We ran WC on beta-quartz silica (remark: doubtful) and found that its harmonic average of the effective mass of holes over crystal directions is 2.540 m₀.

We ran PBE on LaSi2NbO8 (space group I-4m2) (remark: doubtful) and found that its harmonic average of the effective mass of holes over crystal directions is 1.417 m₀.

We ran PBE+D3 on cubic potassium hexafluorosilicate (uniaxially strained by +1.6% along [001], zero transverse strain) (remark: doubtful) and found that its harmonic average of the effective mass of holes over crystal directions is 5.840 m₀.

When ordered AlP0.75As0.25 (space group Pm) (-0.75% biaxial strain parallel to (100)) is calculated with PBEsol, the harmonic average of the effective mass of holes over crystal directions is 0.444 m₀, the E_strain is 1.255 meV per atom and the average in-plane stress (tensile positive) is -1.231 GPa.

We ran LDA on ZrGeO4 (zirconium germanate) (space group P-4m2) (remark: doubtful) and found that its harmonic average of the effective mass of holes over crystal directions is 1.470 m₀.

When AgBiNF (space group P3m1) is calculated with rev-vdW-DF2, the harmonic average of the effective mass of holes over crystal directions is 1.110 m₀.

We ran GFN1-xTB (tight binding) on HfSi3C4 (space group P-4m2) (remark: doubtful) and found that its harmonic average of the effective mass of holes over crystal directions is 1.728 m₀.

When ordered MoS1.5Se0.5 (space group P3m1) is calculated with LDA, the harmonic average of the effective mass of holes over crystal directions is 0.831 m₀.

We ran SCAN on Hf2SnGeO8 (space group Cmmm) (+1% biaxial strain parallel to (001)) and found that its harmonic average of the effective mass of holes over crystal directions is 1.798 m₀.

We ran r²SCAN on CaPbHfTiO6 (space group Pm) (under 6 GPa) (remark: doubtful: the cells may differ in a second way, such as a distortion that only some of them made, so their differences needn't come from the stated change) and found that its harmonic average of the effective mass of holes over crystal directions is 0.933 m₀.

When zinc-blende indium phosphide is calculated with revPBE, the harmonic average of the effective mass of holes over crystal directions is 0.093 m₀. When it is measured, the hole mass is 0.4 m_e (sphalerite).

We ran PBE on Y2TaNbO8 (space group C222) (uniaxially strained by +1.2% along [001]) (remark: doubtful) and found that its harmonic average of the effective mass of holes over crystal directions is 2.917 m₀.

When a 2D form of YBiTa2O4S4 is calculated with PBEsol, the harmonic average of the effective mass of holes over crystal directions is 0.397 m₀.

We ran PBE on Pb2AsNbO6 (space group Amm2) (at the lattice parameters of Pb2SbNbO6) (remark: doubtful) and found that its harmonic average of the effective mass of holes over crystal directions is 0.912 m₀.

We ran PBE+D3(BJ) on TiSnS4 (space group P3m1) (under 1 GPa) (remark: doubtful: the gap is so narrow that the bands may be inverted) and found that its harmonic average of the effective mass of holes over crystal directions is 0.668 m₀.

We ran PBEsol on GaAl5PAs5 (space group Cm) and found that its harmonic average of the effective mass of holes over crystal directions is 0.222 m₀.